First-principles data

With DFT (PBE), we obtain for ZrW2Si2 in I4/mmm a N(E) within ~0.2 eV of E_F of 0.783 states/eV per atom.